| Compound | Symmetry | Theory | Result |
|---|---|---|---|
| Zn2ZrTi2SnO10 | Cm | GW (G0W0@r²SCAN) | calculated band gap 4.86 eV |
| Ni2PtCo3FeMn | P2/m, #10 | PET-OMat-S (machine-learned potential) | incompressibility 177 GPa |